Simulation summary

## La6Ag2Zn (P-3m1)
PBEsol results
elastic constant C33: 72.13 GPa
elastic constant C44: 12.18 GPa
Poisson's ratio (Hill average): 0.355
longitudinal speed of sound in a polycrystal: 2.916 km/s
transverse speed of sound in a polycrystal: 1.384 km/s
elastic Debye temperature: 151.4 K

## MgAgCl3 (P-31m), copper incorporated on the magnesium sublattice (CuMg), 1 in every 6 substituted
r2SCAN results
net spin moment of the cell: 0.998 μB
largest spin moment on one atom: 0.560 μB

## NiSe2, 2D form
MS1 results
theoretical widest gap near the Fermi level: 0.280 eV
theoretical gap between filled and empty levels: 0.280 eV

## VPd6Cu5 (Cmmm)
r2SCAN results
density of states within about 0.4 eV of the Fermi level: 0.572 states/eV per atom

## SnSi2Ge3 (Cc), bismuth incorporated on the tin sublattice (BiSn), 1 in every 6 substituted
HSE06 results
theoretical widest gap near the Fermi level: 0.535 eV
theoretical gap between filled and empty levels: 0.000 eV

## A15 Mo3Al (Pm-3n), Ti substituting for Al, 1 in 8
HSE06 results
density of states within about 0.4 eV of the Fermi level: 0.380 states/eV per atom

## Cs2K2HgSb2(11-20) surface (R-3m), 9.1 Å thick
HISS results
theoretical smallest direct gap: 1.043 eV

## Sr2AlNbO6 (Fm-3m), Mn substituting for Nb, 1 in 4
PBEsol results
remark: doubtful: the moment doesn't fit the electron count, so bands are partly filled on this k-mesh
net spin moment of the cell: 2.502 μB
largest spin moment on one atom: 1.921 μB

## InGaAsSb (P2221)
r2SCAN results
energy of formation: -0.28 eV per atom

## Ba3LaAg4 (P4/mmm), neutral antisite barium on the lanthanum sublattice (BaLa), vs. pure elements, 32 atoms/cell
PET-OMAD-S (machine-learned potential) results
defect formation energy: 0.56 eV

## MnPt4Pd3 (I4/mmm), neutral antisite platinum on the manganese sublattice (PtMn), 32-atom supercell
HISS results
density of states within about 0.4 eV of the Fermi level: 0.474 states/eV per atom
spin polarisation near the Fermi level: -44.93 %
largest spin moment on one atom: 4.439 μB

## K2SrSnCl6 (R3), neutral lithium interstitial (Li(i)), vs. pure elements, 30 atoms/cell
PET-OMat-S (machine-learned potential) results
defect formation energy: -0.23 eV

## Mg15Mn (P-6m2), neutral Mg vacancy (site 5 of 5), 48-atom cell, Mg-rich
r2SCAN results
remark: doubtful: it includes the strain energy of another functional's geometry
defect formation energy: 1.03 eV

## GeSi11 (C222), tin incorporated on the germanium sublattice (SnGe), 1 in every 4 substituted
PET-MAD-S 1.6 (machine-learned potential) results
substitution energy: 0.62 eV

## In7P6As (R3m)
PET-OMAD-S (machine-learned potential) results
bulk modulus: 63 GPa

## ZrPdSi (Pnma), neutral zirconium monovacancy (VZr), vs. pure elements, 24 atoms/cell
HSE06 results
remark: doubtful: it includes the strain energy of another functional's geometry
defect formation energy: 4.82 eV

## CdZnS2 (Pmn21), (100) surface, 5.9 Å film
vdW-DF-C09 results
electron affinity: 3.73 eV

## HgZn4SSe4 (F222)
optPBE-vdW results
onset of strong absorption (10 per μm): 1.820 eV
reflectance at 589 nm: 25.83 %
refractive index at 589 nm: 2.906
extinction coefficient at 589 nm: 0.645
refractive index at 193 nm: 1.955
extinction coefficient at 193 nm: 1.762

## Rb2PdI6 (Fm-3m), (111) surface, 12.8 Å film
r2SCAN results
mean distance to the nearest neighbour: 2.966 Å
distance between the film's outermost nuclei: 9.664 Å
shortest distance between two atoms: 2.704 Å

## Ba2Zn3In2 (C2/m), neutral zinc monovacancy (VZn) (6-fold site), 28-atom supercell
HSE06 results
density of states within about 0.4 eV of the Fermi level: 0.599 states/eV per atom

## Mg3Zn3S4Te2 (P3m1)
SOGGA results
theoretical gap between filled and empty levels: 0.054 eV

## Zr5Mo (P4/mmm)
HSE03 results
density of states within about 0.4 eV of the Fermi level: 1.278 states/eV per atom

## CaPd6In6 (C2/m), neutral Pd vacancy (site 2 of 2), 26-atom cell
vdW-DF3-opt2 results
density of states within about 0.4 eV of the Fermi level: 0.487 states/eV per atom

## Hf3TiIr2Al16 (I4mm)
PET-OMat-S (machine-learned potential) results
energy of formation: -0.50 eV per atom